First-principles data

1. MgVIr4Ga2 in P4/mmm: MACE-MPA-0 (machine-learned potential) G_Hill 55.23 GPa, E_Hill 153.0 GPa, C11 342.0 GPa, C12 119.5 GPa, C13 210.9 GPa, C33 229.7 GPa
2. CaAuF₅ in P1̄, no. 2: DFT-PBEsol G_Hill 11.17 GPa, E_Hill 27.63 GPa, longitudinal wave velocity of the polycrystalline aggregate 2.683 km/s, vt (polycrystal) 1.575 km/s, θD^el 200.2 K